Calculated properties

OH-terminated amorphous SiO$_{2}$ (4.1 OH nm⁻²), reaction [C2H3O2]* + RuCp2 → C5H5* + [C2H3O2]Ru(C5H5) (RuCp2 = bis(cyclopentadienyl)ruthenium) at a full inhibitor layer of acetic acid (bound by AcOH + OH* → C2H3O2* + H2O; 3.4 per nm²), surface cell area 1.45 nm²
functional: r²SCAN+rVV10
remark: not checked against measurements; from a constrained structure, not a true saddle; one patch of a glass that a learned potential made; the slab has a lower form
transition-state energy (relative to the separated reactants): 3.25 eV
activation barrier (from the adsorbed state): 3.93 eV